First-principles data

B5P2AsSb2 (Imm2) by r2SCAN → effective mass of electrons 0.37 m_e
Pb2SnMg2Se5 (I4mm) by r2SCAN → effective mass of electrons 0.16 m_e
HgTl2PbBr4 (C2/m), -1.5% biaxial strain in the (100) plane, other dimensions held by MVS → effective mass of electrons 0.33 m_e
YbAsO₄ (I4₁/amd), ε_[001] = +3%, uniaxial by MS2 → effective mass of electrons 0.41 m_e
MgSn₂O₃ (P4mm) by r2SCAN+D3(BJ) → effective mass of electrons 0.80 m_e
GeC (P3m1) by HISS → effective mass of electrons 0.45 m_e
Ca2ZrO4 (I4/mmm) by r2SCAN (remark: doubtful) → effective mass of electrons 0.55 m_e
Cu₂ZnSiSSe₃ (Cc) by r2SCAN → effective mass of electrons 0.16 m_e
BaVSbO₆ (P312) by WC → effective mass of electrons 0.95 m_e
CsCdGaP₂ (C2/m) by r2SCAN → effective mass of electrons 0.19 m_e
C₂H₁₂Ga₂N₂ (P2₁/c), external pressure of 1 GPa by r2SCAN+D4 → effective mass of electrons 1.54 m_e
BaAg₂SiS₃Se (Cmm2) by PBEsol → effective mass of electrons 0.21 m_e
CuSbS₂ (R3m) by PBEsol → effective mass of electrons 0.75 m_e
W4Se5S3 (Cm) by rev-vdW-DF2 (remark: doubtful) → effective mass of electrons 0.50 m_e
Sc₂Si₄O₁₁ (P-1), external pressure of 6 GPa by r2SCAN+rVV10 → effective mass of electrons 1.09 m_e
beta′-MoO₃, external pressure of 3 GPa by PBEsol (remark: doubtful) → effective mass of electrons 0.59 m_e
KScS2 (P63/mmc) by LDA → effective mass of electrons 0.62 m_e
NaCuMnSe₂ (Cm), (001) plane strained biaxially by +1.6%, remaining dimensions unchanged by r2SCAN → effective mass of electrons 0.20 m_e
Mg2CdSn2S5 (R3m) by WC → effective mass of electrons 0.78 m_e
2H-BaNiO₃ (P6₃/mmc), (0001) plane strained biaxially by +2%, remaining dimensions unchanged by PBEsol → effective mass of electrons 1.41 m_e
Zn₂HfZrN₄ (P2/m) by LDA+U (remark: doubtful) → effective mass of electrons 0.45 m_e
HfW₂S₈ (P-3m1) by LDA (remark: doubtful) → effective mass of electrons 0.80 m_e
Ca₂NCl (R-3m), shear strain of +4.5% between the [1-100] and [11-20] directions by LDA (remark: doubtful) → effective mass of electrons 0.54 m_e
Cd₃S₂Te (Cm) by r2SCAN → effective mass of electrons 0.12 m_e
SrCaGeO₄ (Cmcm) by EV93 → effective mass of electrons 0.45 m_e
Li₂AgF₃ (P-3m1) by EV93 → effective mass of electrons 1.17 m_e
SiP₂O₇ (P6₃/m), +1% (0001) biaxial strain by revTPSS → effective mass of electrons 0.53 m_e
Ba3SrGe2O6 (P-3m1) by PBEsol → effective mass of electrons 0.73 m_e
Li₂ThBi₂ (P-3m1) by PBEsol → effective mass of electrons 0.35 m_e
Na₄CsH₅ (R-3m) by LDA → effective mass of electrons 0.52 m_e
Li₂HgSiS₂Se₂ (Aem2) by PBEsol+D3 → effective mass of electrons 0.26 m_e
ScSb₃Se₄Te₂ (Cm), under uniaxial strain of -3% in the [010] direction, other dimensions fixed by r2SCAN+D3(BJ) → effective mass of electrons 0.33 m_e